## (10-10) LaCl3 surface, reaction La(PF3)2* + 3 Cl* → La vacancy + LaCl3(PF3)2(g) at a top La atom (originally bonded to 8 Cl), 1.96 nm² cell
rev-vdW-DF2//r2SCAN+rVV10 results
remark: not checked against measurements; a state may be metastable
desorption energy of the etch product: 3.55 eV

## amorphous CaMgSi2O6 with one added Mo atom, charge +2, mean over cells' lowest sites
r2SCAN results
remark: this method missed its lab check; a learned potential made the glass
distance from Mo to its nearest atom: 1.97 Å

## hydroxylated (0001) surface of hexagonal La2O3 with 10.0 OH groups per nm², reaction O-H* + O-Zr(NMe2)3* → (O)2Zr(NMe2)2* + HNMe2 (later ligand exchange; following O-H* + Zr(NMe2)4 → O-Zr(NMe2)3* + HNMe2; the grafted Zr is bonded to one O and two OH of the surface), 1.20 nm² cell
RPBE//r2SCAN+rVV10 results
remark: r2SCAN+rVV10 missed its lab check on barriers
activation barrier: 0.18 eV
reverse barrier (from the adsorbed products): 0.83 eV
overall barrier (largest rise from any state to a later one, desorption included): 0.18 eV

## β-Si3N4(0001) with 6.0 NH2 and 6.0 NH per nm², reaction N-Zr(NMe2)3* + N2H4 → N-Zr(NMe2)2(NHNH2)* + HNMe2 (co-reactant's ligand exchange; following N-H* + Zr(NMe2)4 → N-Zr(NMe2)3* + HNMe2; the grafted Zr is bonded to one NH and one NH2 of the surface), 1.50 nm² cell
r2SCAN+rVV10 results
length of the new Zr-N bond in the product: 2.16 Å

## Pd4 cluster on Pt(111), unreacted with the surface
PBEsol results
remark: the same calculation in r2SCAN+rVV10 missed its lab check
energy of the heaped or upright form less the flat-lying form: 1.15 eV

## a-GeSe2, reaction Ge-Se + H2O → Ge-OH + H-Se of one molecule with one Ge-Se bond, at one 2.4 Å bond picked for a low product, with the attacked Ge bonded to 4 Se, and the leaving Se to 1 Se and 1 Ge at an angle of 108° to the bond
PBE0-D3(BJ) on r2SCAN+rVV10 geometries results
remark: the same calculation in r2SCAN+rVV10 missed its lab check on reaction energies; a learned potential made the glass
reaction energy (from the free gas and the empty glass, negative if favourable): -0.20 eV

## SiH2CH3 adsorbed on Si-terminated CoSi2(111) precovered with 2.7 Me-amd per nm², 1.49 nm² cell, Me-amd: N,N'-dimethylacetamidinate
optB88-vdW//rev-vdW-DF2 results
remark: the same calculation in rev-vdW-DF2 missed its lab check on clean surfaces; an adsorbed state may be short-lived; the layer has a lower arrangement that the search missed
formation energy (against CH4(g), SiH4(g) and H2(g)): -0.77 eV

## Si(100)-(2×1), with one H on each dimer atom, N atom (in a molecule with no bond to the surface; bonded to 2 C and Ta; N-C 1.45 Å, N-Ta 1.98 Å) of intact adsorbed Ta(NMe2)5, coverage 0.85 per nm²
PBEsol ΔSCF on r2SCAN+rVV10 geometries results
remark: not checked against measurements
core-level N 1s binding-energy shift (relative to N bonded to 2 C and Ta in gaseous Ta(NMe2)5, 1.45, 1.45 and 1.98 Å from its heavy neighbours): -0.67 eV

## AlN2Ti [No. 141], Ga atom occupying a Ti lattice site (Ga_Ti), an ordered alloy
r2SCAN results
remark: not checked against measurements
solution energy (against bulk Ga and bulk Ti): 3.65 eV

## first transition structure for solution-phase (water) oxidation of the Si–Ge linkage of Si(GeH3)(OH)2–GeH3, a cluster model of SiGe, by H2O2, 6 further explicit waters, etchant at 1 mol/L, multistep oxidation; at this point: Si-O forms and H transfer
B3LYP-D4/C-PCM results
Si-Ge distance (bond to the leaving group): 2.407 Å
magnitude of the imaginary frequency: 479 cm-1
Si-O distance (forming bond): 1.994 Å
angle between the forming bond and the bond to the leaving group: 87 degrees

## interstitial O near the interface of amorphous HfO2 on monolayer WSe2, 0.1 Å into the monolayer WSe2 from interface 1, bonded to 1 Hf + 1 Se at charge 0, bonded to 3 Hf at charge -2
HSE06+D3(BJ) results
remark: one site in one model; the defect moves or rebonds away from this site; its depth differs with its charge
net spin moment (charge state -2): 0.00 μB
length of the O atom's shortest bond, to Hf (charge state -2): 2.098 Å
intrinsic atomic orbital (IAO) charge of the O atom (charge state -2): -0.83 e

## amorphous Ga2O3, O atom (bonded to 3 Ga; 2.38 Å from the defect) at interstitial H (charge -1; as H on metal; nearest metals Ga at 1.5 Å, Ga at 2.2 Å, Ga at 2.7 Å, Ga at 2.8 Å and Ga at 2.9 Å)
HSE06 on r2SCAN geometries results
remark: such values missed their lab check; a learned potential made the glass; usually not the lowest form at this charge
quadrupole coupling C_Q of ¹⁷O: 6.41 MHz

## pristine Ir(111), band of the antisymmetric C-H stretch of CH3 bonded to N (mixed with the C-H stretch of CH3 bonded to N; the 2nd highest in wavenumber of 3 such; 9 modes per cell) at the reacting site after the step Ti(NMe2)4 → Ti(NMe2)3* + NMe2*, 1.0 nm² cell
rev-vdW-DF2 results
remark: such values missed their lab check in r2SCAN+rVV10; the product may have lower forms
harmonic wavenumber (intensity-weighted mean): 2932 cm-1

## alumina [No. 167], decohesion between adjacent (10-14) planes, corundum-type structure, a cut that shares one atomic plane's atoms between the two sides, with O outermost on both sides
PBEsol on rescaled r2SCAN geometries results
remark: not checked against measurements; this cut was chosen for its relaxed work, and a flat one may break fewer bonds
rigid work of separation (both faces together, unrelaxed): 6.37 J/m²
peak traction (in rigid separation, estimated at r2SCAN's peak opening): 43.7 GPa

## amorphous InGaZnO4 of low density (4.75 g/cm³), O atom (bonded to 1 In, 1 Ga and 1 Zn; 2.64 Å from the defect) at an O vacancy with one H 4.1 Å away (charge +1; as H on metal; the missing O was bonded to 2 Ga and 1 Zn; the metals nearest to the vacant site are Zn at 2.0 Å, Ga at 2.5 Å, Ga at 3.3 Å, In at 3.6 Å and In at 3.7 Å)
r2SCAN results
remark: such values missed their lab check; a learned potential made the glass; includes a lasting rearrangement of the glass
quadrupole coupling C_Q of ¹⁷O: 5.40 MHz
field-gradient asymmetry η: 0.81

## reactant complex of the gas-phase ligand exchange Co(acac)2 + SiH2I2 → Co(acac)I + SiH2IOC(CH3)(CHC(CH3)(O)), quartet; acac: acetylacetonate
ωB97M-V//ωB97X-D3(BJ) results
remark: not checked against measurements
enthalpy at 298 K relative to the separated reactants: -28.8 kJ/mol